Computed values

Q: What does ωB97M-V/SMD//B3LYP-D4 give for Ge–Si bond oxidation in Ge(SiH3)(OH)2-SiH3 (SiGe model cluster) by aqueous ClO⁻ (3 further explicit waters, etchant at 1 mol/L, multistep oxidation) (remark: this method missed its lab check; ωB97M-V's barriers for Ge and SiGe are far above those from measured etch rates)?
A: The electronic part (gas phase) of the Gibbs activation barrier at 25 °C is -120.8 kJ mol⁻¹, the continuum solvation component of the Gibbs free energy barrier at 25 °C is 88.3 kJ mol⁻¹, the zero-point correction to the Gibbs free energy barrier at 25 °C is 13.3 kJ mol⁻¹, the thermal enthalpy component of the free energy barrier at 25 °C is -4.3 kJ mol⁻¹ and the entropic component of the activation free energy (−TΔS, 25 °C) is 65.3 kJ mol⁻¹.